With DFT (PBEsol), we obtain for YRh2Sn (P63/mmc) a mean density of states in a window of roughly ±0.2 eV centred on EF of 0.737 states/eV per atom, a modulus of rigidity (Hill average) of 44.00 GPa, a Hill-averaged Young's modulus of 118.8 GPa, a c11 of 213.6 GPa, a c12 of 117.7 GPa and a c13 of 96.44 GPa.
Calculations on gold on the magnesium site (AuMg) in Rb₂MgMnF₆ (Fm3̄m) (1 of 4 replaced) with hybrid DFT (HSE06) yield an energy of substitution of 9.3 eV.
With PET-OMat-S+D3(BJ) (machine-learned potential), we obtain for a neutral barium vacancy (VBa) (12-fold site) in Ba₂Ta₂O₇ (Cmcm) (44-atom cell, μi = μi(pure element)) a formation energy of 8.2 eV.
Calculations on niobium on the molybdenum site (NbMo) (site 1 of 2) in SrMoN₃ (P1) (1 of 6 replaced) with DFT (PBEsol) yield a net spin magnetisation per cell of 1 Bohr magnetons and a maximum local spin moment of 0.179 Bohr magnetons.
Calculations on BaSrCa₂Cu₂N₂ (Amm2) with hybrid DFT (HSE06) yield a volume of 23 Å³ per atom.
With PET-OMAD-S (machine-learned potential), we obtain for aluminum on the tin site (AlSn) (next to 2 Ge and 2 Si) in Sn₂GeSi₉ (P1) (1 of 4 replaced) an energy of substitution of 0.0 eV.
Calculations on a neutral O interstitial in NiGaSn (F-43m) (24-atom cell) with hybrid DFT (HSE06) yield a mean density of states in a window of roughly ±0.4 eV centred on EF of 0.326 states/eV per atom.
With r²SCAN+rVV10, we obtain for tantalum on the lutetium site (Ta_Lu) in zircon-type LuVO₄ (I4₁/amd) (1 of 6 replaced) (remark: doubtful: it includes the strain energy of another functional's geometry) an energy of substitution of 4.4 eV.
With hybrid DFT (HSE06), we obtain for the Sc₂Pd₂Ge(100) surface (C2/c) (8.5 Å thick film) (remark: doubtful: it includes the strain energy of another functional's geometry) a surface energy γ of 1.5 J m-2.
With DFT (LDA), we obtain for the Ca₂RuH₆(111) surface (Fm3̄m) (4.1 Å thick film) an ionization potential of 3.8 eV.
With PET-OMat-S (machine-learned potential), we obtain for a neutral Al interstitial in Ga4Al3As7 (Imm2) (28-atom cell, from the pure elements) a formation energy of 2.7 eV.
With r²SCAN+SOC, we obtain for the Ba₂Rh(112̄0) surface (P3̄m1) (8.8 Å thick film) (remark: doubtful: it includes the strain energy of another functional's geometry) a surface energy γ of 0.4 J m-2.
With N12, we obtain for Y₂ScIrGa₃SnGe (Pm) a volume of 19 Å³ per atom.
Calculations on SrCd₆Zn₃Ag (P6̄m2) with DFT (PBEsol) yield a bulk elastic modulus of 62 GPa.
Calculations on lead on the aluminum site (PbAl) in In₃AlAsSb₃ (Amm2) (1 of 4 replaced) with hybrid DFT (HSE06) yield a theoretical energy of the lowest unoccupied state relative to the highest occupied state of 0.000 eV.
With DFT (PBEsol), we obtain for carbon on the nitrogen site (CN) (next to 4 Sc and 2 Zr) in Sc₃ZrN₄ (Cmmm) (1 of 16 replaced) an energy of substitution of 2.7 eV.
With MACE-MPA-0 (machine-learned potential), we obtain for Hf₂Co₃Si₄ (P2₁/c) a bulk elastic modulus of 186 GPa.
With r²SCAN+D3(BJ), we obtain for a nanosheet of Bi₅SbS₄Te₅ (Cm) (thickness 1 layer) an ionization potential of 5.9 eV.
Calculations on Nb3N2 (R-3c) with PBEsol+DMFT yield a largest persistent d-electron local moment in the paramagnet of 0.076 Bohr magnetons, a max. instantaneous d moment of 1.646 Bohr magnetons and a quasiparticle mass enhancement factor m*/mb of 1.093.
Calculations on Ag₂SnTe₃ (Cmc2₁) with hybrid DFT (HSE06) yield a lattice parameter a of 13.69 Å, a b of 7.910 Å, a unit cell dimension c of 7.507 Å, a D_calc of 5.862 g cm⁻³, a mean nearest-neighbour distance of 2.764 Å and a shortest interatomic contact of 2.726 Å.
Calculations on S substituting for P in rock-salt InP (Fm-3m) (1 in 16) with SG4 yield a mean density of states in a window of roughly ±0.4 eV centred on EF of 0.457 states/eV per atom.
Calculations on a film, in (110) orientation, of Ta₃Pt₄ (thickness ~7 Å, Nb replacing the outermost Ta atoms) with EV93 yield a WF of 4.0 eV.
Calculations on Sn substituting for Si in LaRhSi (P213) (1 in 8) with DFT (r2SCAN) yield a mean density of states in a window of roughly ±0.4 eV centred on EF of 0.423 states/eV per atom.
Calculations on FeTa2O6 (C2/m) with MACE-MPA-0 (machine-learned potential) yield a modulus of rigidity (Hill average) of 51.69 GPa, a Hill-averaged Young's modulus of 133.0 GPa, a max. Γ phonon freq. (computed cell) of 843.2 1/cm, a polycrystalline Poisson's ratio ν (Hill average) of 0.286, a vL (polycrystal) of 4.843 km/s and an aggregate shear-wave velocity VS of 2.650 km/s.
With DFT (PBEsol), we obtain for indium on the aluminum site (InAl) in YAlGeO₅ (Pbam) (1 of 4 replaced) an energy of substitution of 5.1 eV.
Calculations on the (0001) surface of Pt4B (R-3m) (21.0 Å film) with DFT (r2SCAN) yield a WF of 5.5 eV.
With r²SCAN+SOC, we obtain for La₂Ag₃Zn₄In (P4̄m2) a mean density of states in a window of roughly ±0.4 eV centred on EF of 0.648 states/eV per atom.
Calculations on BaPtZn3 (I4mm) with DFT (r2SCAN) yield a lattice parameter a of 4.461 Å and a unit cell dimension c of 10.72 Å.
With DFT (r2SCAN), we obtain for the Co₃Pt₄Cu(110) surface (P4/mmm) (9.5 Å thick film) a total magnetic moment per atom of 1.0 μ_B/atom.
With r²SCAN+SOC, we obtain for tellurium on the selenium site (TeSe) in Zr₅Pb₃Se (P6₃/mcm) (1 of 4 replaced) (remark: doubtful: it includes the strain energy of another functional's geometry) an energy of substitution of 1.8 eV.
Calculations on Mg₂YCu₂Ge₂ (R3̄m) with DFT (PBEsol) yield a volume of 18 Å³ per atom.
Calculations on the (110) surface of MgZr2Mo (P4/mmm) (7.2 Å film) with HSE12s (remark: doubtful: it includes the strain energy of another functional's geometry) yield a surface energy γ of 1.8 J m-2.